formula; symmetry; system; method; result
triclinic MgInAl2AsSe4; P1, no. 1; -; DFT-HSE06; theoretical band gap 2.79 eV
triclinic Na7Fe9O18; P-1, no. 2; -; r2SCAN+U+rVV10; bulk modulus 99 GPa
monoclinic CoSi3P3; Cm, no. 8; -; DFT-r2SCAN; bulk modulus 122 GPa
orthorhombic CaCO3·H2O; Cmcm, no. 63; -; r2SCAN+rVV10; magnetic moment 0.00 μB/atom
AuInO2; Cmcm; -; DFT-HSE06; "theoretical least direct gap 1.05 eV; theoretical band gap with spin-orbit coupling 0.84 eV"
Y6WO12; R-3; -; r2SCAN+rVV10; "shear modulus 75 GPa; Young's modulus 195 GPa"
HfSi2P4; R3m; -; DFT-r2SCAN; volume 21.0 Å³/atom
tetragonal Mn6C3Sb2; P42/m, no. 84; -; DFT-r2SCAN; bulk modulus 112 GPa
TiIr7; Fm-3m; (111) surface; DFT-r2SCAN; surface energy 2.54 J/m2
rhombohedral YScSe3; R3c, no. 161; -; DFT-r2SCAN; volume 26.4 Å³/atom
trigonal Cu3In5Sn; P3m1, no. 156; -; DFT-r2SCAN; volume 20.9 Å³/atom
CdZn3Te4; I-42m; interstitial H; the study of a defect (r2SCAN+rVV10, against HSE06's band edges); defect's formation energy in mid-gap, under the growth that favours it 2.19 eV
trigonal MgSiTeO6; P312, no. 149; -; DFT-r2SCAN; formation energy -2.14 eV/atom
orthorhombic NaNi2AlO6 (010) surface; Pmm2, no. 25; without spin polarization; r2SCAN+U+rVV10; ionization potential 6.86 eV
rhombohedral LaSc7In8F48; R-3, no. 148; -; r2SCAN0; volume 16.2 Å³/atom
hexagonal CdAl; P63/mmc, no. 194; -; DFT-r2SCAN; "density 6.02 g/cm³; energy above competing phases 69 meV/atom; cohesive energy 2.26 eV/atom; states at Fermi level 0.28 per eV per atom"